1. (101) Ni2AuSn surface (space group I4/mmm, No. 139), 8.8 Å thin film: HSE06 (remark: doubtful: it includes the strain energy of another functional's geometry) surface energy γ 1.15 J m⁻²
2. (11-20) Pb2CdTe3 surface (space group P-3m1, No. 164), 11.1 Å thin film: HSE06 surface energy γ 0.26 J m⁻²
3. (11-20) Mo3Co2NiSi3 surface (space group P3m1, No. 156), 7.6 Å thin film: r2SCAN surface energy γ 2.15 J m⁻²
4. LaCoGeN (space group P4/nmm, No. 129): PBEsol+DMFT largest long-lived d-shell local moment in the paramagnetic state 0.159 Bohr magnetons, max. d-shell μ_inst 1.400 Bohr magnetons
5. ζ-diniobium pentoxide, Nb-site vanadium, on 1 of 8 sublattice sites: r2SCAN substitutional energy 1.77 eV
6. La2Au4GaSi3 (space group C222), In substituting for Si (4-fold site), 1 in 9: HSE12s electronic DOS in a window of about ±0.4 eV centered on the Fermi energy 0.280 states/eV per atom
7. Pt3Cu2 (space group P4/m, No. 83), neutral Cu vacancy defect, in the platinum-rich limit, using a cell of 30 atoms: HSE06 (remark: doubtful: it includes the strain energy of another functional's geometry) formation energy E_f 1.18 eV
8. Ca5MgTe6 (space group C2/m): SevenNet-l3i5 (machine-learned potential) Hill-averaged shear modulus GH 18.43 GPa, E_Hill 47.19 GPa, frequency of the highest optical mode at Γ in the computed cell 203.4 cm-1, Voigt-Reuss-Hill Poisson ratio ν_VRH 0.280, longitudinal wave velocity of the polycrystalline aggregate 3.742 km s⁻¹, transverse elastic wave velocity in the polycrystal 2.069 km s⁻¹